We ran r²SCAN on GaP3O9 (Cc) and found that its electron mass (at 18° from a) is 0.53 m_e, its electron mass (along b) is 0.55 m_e and its electron mass (at 18° from the normal to the ab plane) is 0.56 m_e.
When Ca2Pd3Si2 (C2/m) is calculated with r²SCAN, the absorption of a small sphere in water (400 to 700 nm) is 23 μm²/μm³ and the absorption of a small sphere in water (700 to 1350 nm) is 5.4 μm²/μm³.
When Ba2RhPd3Sn4 (P-4m2) is calculated with r²SCAN, the electrons per atom (filled shells, Sn 5s) is 1.5, the band centre from the Fermi level (filled shells, Sn 5s) is -7.39 eV, the electrons per atom (filled shells, Sn 5p) is 2.9 and the band centre from the Fermi level (filled shells, Sn 5p) is -2.65 eV.
We ran r²SCAN+rVV10 on Ce3GeK3Se8 (R-3m) and found that its nearest neighbours (Ge–Se) is 2.85 Å, its nearest neighbours (Ce–Se) is 2.87 Å and its nearest neighbours (K–Se) is 3.26 Å.
We ran r²SCAN on MgPd5Zn2 (I4/mmm) and found that its bulk modulus is 149 GPa.
We ran r²SCAN+rVV10 shifted to the HSE06 gap on C6H8FNO2 (P41) and found that its refractive index at long wavelengths is 1.60, its electronic permittivity is 2.57, its refractive index at 589 nm is 1.62, its birefringence at long wavelengths is 0.024, its birefringence at 589 nm is 0.025 and its Abbe number is 74.
When pyrophanite (MnO3Ti) (R-3) is calculated with r²SCAN+U, the mean Bader charge (Mn) is 1.57 e, the mean Bader charge (Ti) is 2.35 e and the mean Bader charge (O) is -1.31 e.
We ran r²SCAN on AlGaV3 (C2/m) and found that its electrons per atom (filled shells, Al 3p) is 2.4 and its band centre from the Fermi level (filled shells, Al 3p) is -3.13 eV.